Computed values

formula; symmetry; case; theory; remark; result; experiment
GaKOS; Pmm2; -; PBEsol; -; ΔEf -1.25 eV/atom; -
PdPtFe2SiGe; P4mm; 1 + 1 superlattice; PET-OMat-S (machine-learned potential); -; ΔEf -0.34 eV/atom; -
Zr6MnInBi; P-6; -; MACE-MPA-0 (machine-learned potential); -; ΔEf -0.26 eV/atom; -
InN; P42/mnm; -; B1WC; -; "optical reflectivity at a wavelength of 589 nm 19.91 %; refractive index at 589 nm 2.487; imaginary part of the refractive index at 589 nm 0.511; refractive index at 193 nm 1.972; imaginary part of the refractive index at 193 nm 1.127"; InN (P63mc): refractive index = 2.93 (at 820 nm, carrier density above 1e20 cm-3)
InBiAsP; P3m1; 3 + 3 superlattice; r2SCAN; doubtful: it includes the strain energy of another functional's geometry; ΔEf 0.07 eV/atom; -
3R-GaCuO2; -; -; HSE06; -; electron band mass 0.46 mₑ; -
AgCuBa2Sb2; P-3m1; 2 + 2 superlattice; r2SCAN; -; "ρ 6.228 g/cc; mean nearest-neighbour distance 3.029 Å; a 4.745 Å; c-axis length 18.86 Å; average bond length from Cu to its 3 closest atoms 2.740 Å; average bond length from Ag to its 3 closest atoms 2.740 Å"; -
ZnSiAsP; P-4; 2 + 2 superlattice; HSE06; -; ΔEf -0.33 eV/atom; -